Calculated properties

- BaPtZn2Sn (I4mm): r²SCAN interband ε2 (3 eV) 8.6, interband ε2 (5 eV) 5.3
- Zn₂Ni₄La₃ (No. 12): r²SCAN interband ε2 (3 eV) 14, interband ε2 (5 eV) 5.1
- ZnPtRh₂Sc₄ (No. 166): r²SCAN interband ε2 (3 eV) 8.1, interband ε2 (5 eV) 13
- Bi₂InPt₂ (No. 11): r²SCAN interband ε2 (3 eV) 12, interband ε2 (5 eV) 6.7